When monoclinic Cd₃Mg₂Se₃TeS [Cm] is calculated with HSE06 hybrid DFT, the density ρ is 4.600 g/cm³, the ⟨dNN⟩ is 2.591 Å, the lattice parameter along the a axis is 22.44 Å, the unit-cell edge length b is 4.314 Å, the unit-cell edge length c is 6.058 Å and the β (conventional cell) is 105.6 degrees.

When IrCo5Pt2 [Amm2] is calculated with r2SCAN meta-GGA, the density ρ is 14.46 g/cm³, the ⟨dNN⟩ is 2.514 Å, the lattice parameter along the a axis is 4.188 Å, the unit-cell edge length b is 5.341 Å, the unit-cell edge length c is 9.004 Å and the mean bond length between the Pt site and its 12 nearest neighbours is 2.636 Å.